Calculated properties

Compound  Space group  Functional  Remark  Result
CdAl5  P-1  GGA-PBEsol  -  average volume per atom 17.2 Å³/atom
hexagonal GeN$_{2}$Zn  No. 194  PET-OMat-S (machine-learned potential)  -  lowest zone-center optical phonon frequency (negative if imaginary) -113.7 cm^-1
Na4CsI5  Immm  HSE  -  formation enthalpy -1.48 eV/atom
Sn2SSe3  Pmn21  r2SCAN+D3(BJ)  doubtful  electron effective mass 0.32 m₀